compound & case & functional & remark & result \\
\hline
the gas-phase reaction CH3C(O)OH + cyclo[NHSiH2NHSiH2] → CH3C(O)OSiH2NHSiH2NH2 & second reactant: a molecular model of a silazane ring of two Si; surface modeled: silicon nitride & PBE0-D3(BJ)//ωB97X-D3(BJ) & not checked against measurements; a structure keeps a stray imaginary mode & activation enthalpy at 298 K (from separated reactants, singlet path) -35.8 kJ/mol \\
gas-phase reaction TiCp2Me2 + SiH4 → TiCp2HMe + SiH3Me & - & ωB97M-V//PBE0-D3(BJ) & not checked against measurements & activation enthalpy at 298 K (one step, from separated reactants) 125.2 kJ/mol; Gibbs energy of activation at 298 K and 1 bar (one step, from separated reactants) 176 kJ/mol; Gibbs energy of activation at 500 K and 1 bar (one step, from separated reactants) 212 kJ/mol; Gibbs energy of activation at 700 K and 1 bar (one step, from separated reactants) 248 kJ/mol \\
ligand-exchange pathway from SiCl(CH₃)₃ + BH₃ to SiHCl(CH₃)₂ + BH₂CH₃ in the gas phase & - & PW6B95-D3(BJ)//ωB97X-D3(BJ) & not checked against measurements & activation enthalpy at 298 K (from separated reactants, singlet path) 38.5 kJ/mol \\
gas-phase reaction Zr(OEt)4 + NH3 → Zr(NH2)(OEt)3 + EtOH & - & PBE0-D3(BJ) & not checked against measurements; the saddle lies below the separated products; the barrier from the reactants' complex may be much higher & activation enthalpy at 298 K (one step, from separated reactants) 30.5 kJ/mol; activation entropy at 298 K and 1 bar (one step, from separated reactants) -160 J/(mol K) \\
gas-phase reaction B(CH₃)₃ + HCOOH → B(CH₃)₂(OCHO) + CH₄ & - & ωB97M-V//ωB97X-D3(BJ) & this method missed its lab check on activation energies & activation enthalpy at 298 K (from separated reactants, singlet path) 34.5 kJ/mol \\
gas-phase ligand exchange RhCp(CO)2 + Al(CH3)3 → Rh(CH3)(CO)2 + Al(CH3)2Cp & - & r²SCAN-D4//ωB97X-D3(BJ) & not checked against measurements; the saddle lies below the separated products; part of the path wasn't followed, so the barrier may be higher & activation enthalpy at 298 K (from separated reactants, singlet path) 45.3 kJ/mol \\
gas-phase reaction HF + Si(CH3)(OSiH3)3 → CH4 + SiF(OSiH3)3 & second reactant: a molecular model of a methyl; surface modeled: a low-k organosilicate & PW6B95-D3(BJ)//ωB97X-D3(BJ) & not checked against measurements & activation enthalpy at 298 K (from separated reactants, singlet path) 135.3 kJ/mol \\
gas-phase ligand exchange Pt(MeCp)(CH3)3 + Zn(C2H5)2 → Pt(C2H5)(MeCp)(CH3)2 + Zn(C2H5)(CH3) & - & ωB97M-V//ωB97X-D3(BJ) & not checked against measurements; a far lower saddle may exist & activation enthalpy at 298 K (from separated reactants, singlet path) 166.4 kJ/mol \\
the gas-phase reaction GeH3(tBu) → GeH4 + Me2C=CH2 & - & PBE0-D3(BJ) & not checked against measurements & activation enthalpy at 298 K (one step) 381.0 kJ/mol; activation entropy at 298 K and 1 bar (one step) 3 J/(mol K) \\
gas-phase reaction Al(CH3CH(CH2)CH3)2(MeCp) → AlH(CH3CH(CH2)CH3)(MeCp) + CH3C(CH2)CH3 & - & ωB97M(2)//PBE0-D3(BJ) & the same calculation in ωB97M-V missed its lab check on main-group barriers & activation enthalpy at 298 K (one step) 140.8 kJ/mol \\
gas-phase reaction CoCp(CO)2 + Si(OH)4 → Co(OSi(OH)3)(CO)2 + CpH & second reactant: a molecular model of a silanol, in a model with no Si-H; surface modeled: silica & PW6B95-D3(BJ)//ωB97X-D3(BJ) & not checked against measurements; part of the path wasn't followed, so the barrier may be higher & activation enthalpy at 298 K (from separated reactants, singlet path) 142.7 kJ/mol \\
the gas-phase reaction AlHMe2 → AlMe + CH4 & - & ωB97M(2)//PBE0-D3(BJ) & not checked against measurements & activation enthalpy at 298 K (one step) 319.0 kJ/mol \\
gas-phase reaction Rh(EtCp)(cod) → RhH(cod) + cyclo[C(CHCH3)CHCHCHCH] & cod: 1,5-cyclooctadiene & CCSD(T)//PBE0-D3(BJ) & the same calculation in ωB97M-V missed its lab check on main-group barriers & activation enthalpy at 298 K (one step) 334.5 kJ/mol \\
the gas-phase reaction CrO2Cl2 + NH3 → CrO2Cl(NH2) + HCl & - & CCSD(T)//PBE0-D3(BJ) & not checked against measurements; the program warned about an electronic state; the barrier from the reactants' complex may be much higher & activation enthalpy at 298 K (one step, from separated reactants) 72.9 kJ/mol \\
gas-phase reaction SiH3Cl + HF → SiH2FCl + H2 & - & ωB97M-V//PBE0-D3(BJ) & not checked against measurements; the barrier from the reactants' complex may be much higher & activation enthalpy at 298 K (one step, from separated reactants) 113.0 kJ/mol; Gibbs energy of activation at 298 K and 1 bar (one step, from separated reactants) 152 kJ/mol; Gibbs energy of activation at 500 K and 1 bar (one step, from separated reactants) 179 kJ/mol; Gibbs energy of activation at 700 K and 1 bar (one step, from separated reactants) 206 kJ/mol \\
the gas-phase reaction Ca(OEt)2 → CaH(OEt) + MeCHO & - & ωB97M(2)//PBE0-D3(BJ) & not checked against measurements; the saddle lies below the separated products & activation enthalpy at 298 K (one step) 146.5 kJ/mol \\